Calculated properties

r2SCAN meta-GGA predicts that orthorhombic magnesium platinum silicide MgPt2Si (#63) has a G of 60 GPa and an E of 159 GPa.
r2SCAN meta-GGA predicts that hexagonal Mg2IrSn intermetallic (#194) has a G of 49 GPa and an E of 127 GPa.
r2SCAN meta-GGA predicts that rhombohedral Ca2NiGa intermetallic (#160) has a G of 7 GPa and an E of 18 GPa.
r2SCAN meta-GGA gives orthorhombic calcium palladium germanide Ca2Pd4Ge3 (#64) a G of 31 GPa and an E of 85 GPa.
DFT (PBEsol) predicts that rhombohedral La3Pd4 intermetallic (#148) has a G of 17 GPa and an E of 48 GPa.
r2SCAN meta-GGA predicts that SrCa(CO3)2 (Pmc21) has a G of 31 GPa and an E of 81 GPa.
r2SCAN meta-GGA predicts that cubic nickel titanium silicide Ni2TiSi (#225) has a G of 41 GPa and an E of 115 GPa.
r2SCAN meta-GGA predicts that orthorhombic lanthanum zirconium oxide La2ZrO5 (#62) has a G of 62 GPa and an E of 163 GPa.
r2SCAN meta-GGA gives rhombohedral sodium gadolinium oxide NaGdO2 (#166) a G of 52 GPa and an E of 130 GPa.
r2SCAN meta-GGA gives monoclinic Pd3Sn4 intermetallic (#12) a G of 36 GPa and an E of 97 GPa.
r2SCAN meta-GGA predicts that hexagonal LiCu2Sn intermetallic (#194) has a G of 51 GPa and an E of 127 GPa.
r2SCAN+rVV10 predicts that tetragonal HgPb3 intermetallic (#123) has a G of 8 GPa and an E of 23 GPa.
r2SCAN meta-GGA gives hexagonal Mg6Cu2In intermetallic (#189) a G of 33 GPa and an E of 81 GPa.
r2SCAN+rVV10 gives monoclinic bismuth tin selenide Bi2Sn4Se7 (#12) a G of 20 GPa and an E of 51 GPa.
DFT (PBEsol) gives monoclinic yttrium hafnium oxide Y3HfO6 (#11) a G of 49 GPa and an E of 133 GPa.
DFT (PBEsol) gives Ca3Pt2Ga (Fd-3m) a G of 33 GPa and an E of 86 GPa.
r2SCAN meta-GGA gives hexagonal zirconium iron germanide ZrFe3Ge2 (#191) a G of 87 GPa and an E of 219 GPa.
r2SCAN+rVV10 gives cubic scandium titanium oxide Sc3TiO6 (#206) a G of 81 GPa and an E of 213 GPa.
r2SCAN meta-GGA gives orthorhombic zirconium zinc arsenide Zr2ZnAs (#38) a G of 68 GPa and an E of 174 GPa.
r2SCAN meta-GGA predicts that orthorhombic Ru3Rh intermetallic (#59) has a G of 177 GPa and an E of 449 GPa.
r2SCAN+D4 predicts that monoclinic BiSb2Se2 (#12) has a G of 12 GPa and an E of 32 GPa.
r2SCAN meta-GGA gives trigonal technetium iron germanide Tc4FeGe3 (#162) a G of 92 GPa and an E of 241 GPa.
r2SCAN+U predicts that Cu7Cr8SnO32 (P-1) has a G of 33 GPa and an E of 82 GPa.
r2SCAN meta-GGA predicts that LiScSiO4 (Pnma) has a G of 70 GPa and an E of 174 GPa.
r2SCAN+rVV10 gives tetragonal ThMo2Ge2C (#127) a G of 93 GPa and an E of 237 GPa.
r2SCAN+rVV10 predicts that trigonal magnesium zinc phosphide MgZn2P2 (#164) has a G of 45 GPa and an E of 115 GPa.
r2SCAN meta-GGA predicts that Y2Au (Pnma) has a G of 25 GPa and an E of 67 GPa.
r2SCAN+rVV10 gives tetragonal Li2PtSn2 intermetallic (#141) a G of 28 GPa and an E of 74 GPa.
r2SCAN meta-GGA predicts that BiMg2O4 (Pmna) has a G of 60 GPa and an E of 156 GPa.
r2SCAN+rVV10 gives SrSbO2Cl (Cmcm) a G of 31 GPa and an E of 80 GPa.
r2SCAN+rVV10 predicts that tetragonal copper mercury oxide Cu2HgO4 (#88) has a G of 45 GPa and an E of 122 GPa.
r2SCAN meta-GGA gives monoclinic strontium ruthenium oxide SrRu3O9 (#11) a G of 85 GPa and an E of 209 GPa.